## Ba3Er2Cu2PtO10 [C2/m]
hybrid DFT (HSE06) results
remark: 4f moments left out
sizes of the largest moments within atomic spheres (Cu): 0.69 μB

## Sc2RhIn8 intermetallic [P4/mmm]
DFT (r2SCAN) results
resistivity times mean free path along worst axis: 27.0 ×10⁻¹⁶ Ω m²